Calculations on a C vacancy near the interface of SiO2 on the polar faces of 4H-SiC (model 3) (0.7 Å into the 4H-SiC from interface 2, the C face, (000-1), of 4H-SiC against SiO2, at a site bonded to 4 Si) with r2SCAN (remark: one site in one model; the defect moves or rebonds away from this site; includes a wider rearrangement of the stack; not converged with the cell's size; the same calculation in HSE06 missed its lab check) yield an E(+2/0) − E_V in terms of the 4H-SiC valence band edge of 0.58 eV.